nevskite (BiSe) (P-3m1): theory against experiment

### Density
| source | value | notes |
|---|---|---|
| measured | 8.31 g/cm³ | nevskite, from X-ray cell |
| measured | 8.4 g/cm³ | hexagonal |
| measured | 7.98 g/cm³ | - |
| LDA | 8.5 g/cm³ | calculated |
| r²SCAN+D4 | 7.88 g/cm³ | calculated |
| r²SCAN+D3(BJ) | 7.977 g/cm³ | calculated |
| rev-vdW-DF2 | 7.96 g/cm³ | calculated |
| r²SCAN+rVV10 | 7.96 g/cm³ | calculated |
| r²SCAN | 7.65 g/cm³ | calculated |
| PBE+D3(BJ) | 8.238 g/cm³ | calculated |
| PBE | 7.45 g/cm³ | calculated |